DFT results

| crystal | system | functional | remark | thermochemical threshold Eth(0 K) [eV] |
|---|---|---|---|---|
| the gas-phase dissociative ionization e⁻ + Ru(allyl)I(CO)3 → RuI(CO)3⁺ + allyl + 2 e⁻ | - | PBE0-D3(BJ)//ωB97X-D3(BJ) | not checked against measurements | 10.31 |
| I-atom loss on electron ionization of gaseous CH2ClI (products: CH2Cl⁺ + I + 2 e⁻) | - | CCSD(T)//ωB97X-D3(BJ) | - | 10.76 |
| reaction (CH2SiH3)2(g) + e⁻ → SiH3CH2CH2(g) + SiH3⁺(g) + 2e⁻ | parent molecule: 1,4-disilabutane | CCSD(T)//ωB97X-D3(BJ) | not checked against measurements | 11.60 |
| gas-phase dissociative ionization e⁻ + SbH2(OEt) → SbH(OEt) + H⁺ + 2 e⁻ | - | PBE0-D3(BJ)//ωB97X-D3(BJ) | not checked against measurements | 16.29 |
| reaction Ru(CO)2(N2)(g) + e⁻ → Ru(CO)2(g) + N2⁺(g) + 2e⁻ | - | CCSD(T)//ωB97X-D3(BJ) | not checked against measurements | 16.37 |
| the gas-phase dissociative ionization e⁻ + RuHF → RuF + H⁺ + 2 e⁻ | - | B2GP-PLYP-D3(BJ)//ωB97X-D3(BJ) | not checked against measurements; a ground state's spin is unsure | 16.21 |
| dissociative electron attachment to gas-phase AgCl(C2H4) giving Ag(C2H4)⁻ (a weakly bound complex of fragments) + Cl | - | B2GP-PLYP-D3(BJ)//ωB97X-D3(BJ) | not checked against measurements | 3.00 |
| gas-phase dissociative electron attachment e⁻ + SiF(OMe)3 → Si(OMe)3 + F⁻ | - | r²SCAN-D4//ωB97X-D3(BJ) | not checked against measurements | 3.59 |